Simulation summary

SevenNet-l3i5 (machine-learned potential) gives IrRu2NiGe2 in P-4m2 (remark: without LO-TO splitting) a highest-frequency Γ mode without LO–TO splitting of 258 cm-1.